First-principles data

- Li3Al(BO3)2 (P-1): r²SCAN mean onsite force constant of the lithium atoms 81 N/m, mean onsite force constant of the aluminum atoms 460 N/m, mean onsite force constant of the boron atoms 632 N/m, mean onsite force constant of the oxygen atoms 358 N/m
- SrCoP2O7 (P21/c, monoclinic): r²SCAN+U mean onsite force constant of the strontium atoms 107 N/m, mean onsite force constant of the cobalt atoms 173 N/m, mean onsite force constant of the phosphorus atoms 1018 N/m, mean onsite force constant of the oxygen atoms 356 N/m